When Mn3HgSTe3 (P3m1, No. 156) (lattice fixed to that of Mg3HgSTe3) is calculated with LDA (remark: doubtful), the density of states N(E) averaged over approximately EF ± 0.2 eV is 0.272 states/eV per atom and the spin polarisation in the vicinity of the Fermi level is -33.44 %.

When TiSeTe (P-6m2, No. 187) (lattice fixed to that of MoSeTe) is calculated with rev-vdW-DF2, the density of states N(E) averaged over approximately EF ± 0.2 eV is 0.710 states/eV per atom.

We ran PW91 on a sheet of GeO and found that its CBM depth below vacuum is 3.2 eV.

When In4TeSeS2 (P3m1, No. 156) is calculated with MACE-MPA-0+D3(BJ) (machine-learned potential), the volume per atom is 29 Å^3/atom.